1. LaInO in P4/nmm, temperature: 300: Boltzmann equation in r²SCAN (remark: without scattering by electrons; metallic, and in good metals electrons carry most of the heat; the lattice part leaves out scattering by electrons, so may be too high) directionally averaged lattice contribution to the thermal conductivity at 300 K (DFT, r2SCAN) 2.26 W m⁻¹ K⁻¹, r2SCAN BTE phonon thermal conductivity κ_ph in the direction of poorest heat conduction at 300 K 0.97 W m⁻¹ K⁻¹, anisotropy factor κ_lat(max)/κ_lat(min) at T = 300 K from the BTE with the r2SCAN meta-GGA 2.99
2. MgAl2SiN4 in Pmn21, temperature: 300: Boltzmann equation in r²SCAN directionally averaged lattice contribution to the thermal conductivity at 300 K (DFT, r2SCAN) 103.41 W m⁻¹ K⁻¹, r2SCAN BTE phonon thermal conductivity κ_ph in the direction of poorest heat conduction at 300 K 99.39 W m⁻¹ K⁻¹, anisotropy factor κ_lat(max)/κ_lat(min) at T = 300 K from the BTE with the r2SCAN meta-GGA 1.08, ⟨Γ/ω⟩ (phonon BTE, r2SCAN, 300 K) 0.30 %, wave-like tunneling fraction of the lattice thermal conductivity at 300 K from the Boltzmann transport equation with r2SCAN 0.00 %
3. HfVO4 in P2/c, #13, temperature: 300: Boltzmann equation in r²SCAN (remark: without scattering by spins) directionally averaged lattice contribution to the thermal conductivity at 300 K (DFT, r2SCAN) 8.72 W m⁻¹ K⁻¹, r2SCAN BTE phonon thermal conductivity κ_ph in the direction of poorest heat conduction at 300 K 6.48 W m⁻¹ K⁻¹, anisotropy factor κ_lat(max)/κ_lat(min) at T = 300 K from the BTE with the r2SCAN meta-GGA 1.56
4. Sc2InO in P63/mmc, #194, temperature: 300: Boltzmann equation in r²SCAN (remark: without scattering by electrons; metallic, and in good metals electrons carry most of the heat; the lattice part leaves out scattering by electrons, so may be too high) directionally averaged lattice contribution to the thermal conductivity at 300 K (DFT, r2SCAN) 10.0 W m⁻¹ K⁻¹, r2SCAN BTE phonon thermal conductivity κ_ph in the direction of poorest heat conduction at 300 K 7.35 W m⁻¹ K⁻¹, anisotropy factor κ_lat(max)/κ_lat(min) at T = 300 K from the BTE with the r2SCAN meta-GGA 1.53
5. SrIn2As2 in R-3m, #166, temperature: 300: Boltzmann equation in r²SCAN (remark: without scattering by electrons) directionally averaged lattice contribution to the thermal conductivity at 300 K (DFT, r2SCAN) 5.78 W m⁻¹ K⁻¹, r2SCAN BTE phonon thermal conductivity κ_ph in the direction of poorest heat conduction at 300 K 5.21 W m⁻¹ K⁻¹, anisotropy factor κ_lat(max)/κ_lat(min) at T = 300 K from the BTE with the r2SCAN meta-GGA 1.17
6. MgZnO2 in Pna21, temperature: 300: Boltzmann equation in r²SCAN directionally averaged lattice contribution to the thermal conductivity at 300 K (DFT, r2SCAN) 25.65 W m⁻¹ K⁻¹, r2SCAN BTE phonon thermal conductivity κ_ph in the direction of poorest heat conduction at 300 K 24.05 W m⁻¹ K⁻¹, anisotropy factor κ_lat(max)/κ_lat(min) at T = 300 K from the BTE with the r2SCAN meta-GGA 1.19, ⟨Γ/ω⟩ (phonon BTE, r2SCAN, 300 K) 0.86 %, wave-like tunneling fraction of the lattice thermal conductivity at 300 K from the Boltzmann transport equation with r2SCAN 0.99 %
7. ZnSiAsP in Cc, #9, temperature: 300: Boltzmann equation in r²SCAN directionally averaged lattice contribution to the thermal conductivity at 300 K (DFT, r2SCAN) 22.42 W m⁻¹ K⁻¹, r2SCAN BTE phonon thermal conductivity κ_ph in the direction of poorest heat conduction at 300 K 20.96 W m⁻¹ K⁻¹, anisotropy factor κ_lat(max)/κ_lat(min) at T = 300 K from the BTE with the r2SCAN meta-GGA 1.16, r2SCAN average phonon linewidth-to-frequency ratio at 300 K 0.7 %, wave-like tunneling fraction of the lattice thermal conductivity at 300 K from the Boltzmann transport equation with r2SCAN 0.29 %
8. MgB2O4 in P21/c, temperature: 300: Boltzmann equation in r²SCAN directionally averaged lattice contribution to the thermal conductivity at 300 K (DFT, r2SCAN) 3.57 W m⁻¹ K⁻¹, r2SCAN BTE phonon thermal conductivity κ_ph in the direction of poorest heat conduction at 300 K 3.15 W m⁻¹ K⁻¹, anisotropy factor κ_lat(max)/κ_lat(min) at T = 300 K from the BTE with the r2SCAN meta-GGA 1.22, ⟨Γ/ω⟩ (phonon BTE, r2SCAN, 300 K) 2.32 %, wave-like tunneling fraction of the lattice thermal conductivity at 300 K from the Boltzmann transport equation with r2SCAN 29.42 %
9. Zn3Te2Se in Imm2, #44, temperature: 300: Boltzmann equation in r²SCAN directionally averaged lattice contribution to the thermal conductivity at 300 K (DFT, r2SCAN) 11.5 W m⁻¹ K⁻¹, r2SCAN BTE phonon thermal conductivity κ_ph in the direction of poorest heat conduction at 300 K 11.17 W m⁻¹ K⁻¹, anisotropy factor κ_lat(max)/κ_lat(min) at T = 300 K from the BTE with the r2SCAN meta-GGA 1.07, ⟨Γ/ω⟩ (phonon BTE, r2SCAN, 300 K) 0.93 %, wave-like tunneling fraction of the lattice thermal conductivity at 300 K from the Boltzmann transport equation with r2SCAN 0.82 %
10. CuMg2InSe4 in I-4, #82, temperature: 300: Boltzmann equation in r²SCAN directionally averaged lattice contribution to the thermal conductivity at 300 K (DFT, r2SCAN) 5.6 W m⁻¹ K⁻¹, r2SCAN BTE phonon thermal conductivity κ_ph in the direction of poorest heat conduction at 300 K 5.59 W m⁻¹ K⁻¹, anisotropy factor κ_lat(max)/κ_lat(min) at T = 300 K from the BTE with the r2SCAN meta-GGA 1.03, ⟨Γ/ω⟩ (phonon BTE, r2SCAN, 300 K) 1.53 %, wave-like tunneling fraction of the lattice thermal conductivity at 300 K from the Boltzmann transport equation with r2SCAN 1.60 %
11. Rb2HfTe3O12 in R-3m, #166, temperature: 300: Boltzmann equation in r²SCAN directionally averaged lattice contribution to the thermal conductivity at 300 K (DFT, r2SCAN) 2.38 W m⁻¹ K⁻¹, r2SCAN BTE phonon thermal conductivity κ_ph in the direction of poorest heat conduction at 300 K 1.86 W m⁻¹ K⁻¹, anisotropy factor κ_lat(max)/κ_lat(min) at T = 300 K from the BTE with the r2SCAN meta-GGA 1.42, ⟨Γ/ω⟩ (phonon BTE, r2SCAN, 300 K) 3.51 %, wave-like tunneling fraction of the lattice thermal conductivity at 300 K from the Boltzmann transport equation with r2SCAN 16.10 %
12. LiNbO3-type FeInO3 in R3c, temperature: 300: Boltzmann equation in r²SCAN (remark: without scattering by spins) directionally averaged lattice contribution to the thermal conductivity at 300 K (DFT, r2SCAN) 10.91 W m⁻¹ K⁻¹, r2SCAN BTE phonon thermal conductivity κ_ph in the direction of poorest heat conduction at 300 K 10.73 W m⁻¹ K⁻¹, anisotropy factor κ_lat(max)/κ_lat(min) at T = 300 K from the BTE with the r2SCAN meta-GGA 1.03
13. Mg2GeSiN4 in Pc, #7, temperature: 300: Boltzmann equation in r²SCAN directionally averaged lattice contribution to the thermal conductivity at 300 K (DFT, r2SCAN) 55.7 W m⁻¹ K⁻¹, r2SCAN BTE phonon thermal conductivity κ_ph in the direction of poorest heat conduction at 300 K 52.38 W m⁻¹ K⁻¹, anisotropy factor κ_lat(max)/κ_lat(min) at T = 300 K from the BTE with the r2SCAN meta-GGA 1.12, ⟨Γ/ω⟩ (phonon BTE, r2SCAN, 300 K) 0.42 %, wave-like tunneling fraction of the lattice thermal conductivity at 300 K from the Boltzmann transport equation with r2SCAN 0.35 %
14. NiAsO3 in P-31m, #162, temperature: 300: Boltzmann equation in r²SCAN (remark: without scattering by spins) directionally averaged lattice contribution to the thermal conductivity at 300 K (DFT, r2SCAN) 18.59 W m⁻¹ K⁻¹, r2SCAN BTE phonon thermal conductivity κ_ph in the direction of poorest heat conduction at 300 K 13.09 W m⁻¹ K⁻¹, anisotropy factor κ_lat(max)/κ_lat(min) at T = 300 K from the BTE with the r2SCAN meta-GGA 1.63
15. Ga2AlN3 in Cmc21, #36, temperature: 300: Boltzmann equation in r²SCAN directionally averaged lattice contribution to the thermal conductivity at 300 K (DFT, r2SCAN) 119.51 W m⁻¹ K⁻¹, r2SCAN BTE phonon thermal conductivity κ_ph in the direction of poorest heat conduction at 300 K 112.59 W m⁻¹ K⁻¹, anisotropy factor κ_lat(max)/κ_lat(min) at T = 300 K from the BTE with the r2SCAN meta-GGA 1.13, r2SCAN average phonon linewidth-to-frequency ratio at 300 K 0.3 %, wave-like tunneling fraction of the lattice thermal conductivity at 300 K from the Boltzmann transport equation with r2SCAN 0.00 %
16. Cd2SeS in I-42d, temperature: 300: Boltzmann equation in r²SCAN directionally averaged lattice contribution to the thermal conductivity at 300 K (DFT, r2SCAN) 7.93 W m⁻¹ K⁻¹, r2SCAN BTE phonon thermal conductivity κ_ph in the direction of poorest heat conduction at 300 K 7.84 W m⁻¹ K⁻¹, anisotropy factor κ_lat(max)/κ_lat(min) at T = 300 K from the BTE with the r2SCAN meta-GGA 1.03, ⟨Γ/ω⟩ (phonon BTE, r2SCAN, 300 K) 2.21 %, wave-like tunneling fraction of the lattice thermal conductivity at 300 K from the Boltzmann transport equation with r2SCAN 1.68 %